Simulation summary

compound; space group; theory; remark; total (electronic + ionic) dielectric constant
In2ScYN4; P-42m, tetragonal; PBEsol; doubtful; 12.5